Crystal, Case, Theory, Remark, Zn 1s BE shift (initial state only) vs. mean Zn BE of the defect-free film [eV], Defect-induced initial-state shift in the Zn 1s binding energy of the same atom [eV]
amorphous gallium zinc oxide with an atomic Ga:Zn ratio of 1:5, "Zn atom (bonded to 3 O; to 4 O without the defect; 2.43 Å from the defect) at an O vacancy holding two H (charge +2; as one H on metal and a hydroxyl; the missing O was bonded to 4 Zn; nearest metals Zn at 1.9 Å, Zn at 2.0 Å, Zn at 2.4 Å, Zn at 2.7 Å and Zn at 3.5 Å)", r²SCAN, "not checked against measurements; a learned potential made the glass; without the cell's charged background, about 0.2 eV higher per unit of positive charge; with the core hole its sign may differ", 0.94, 0.80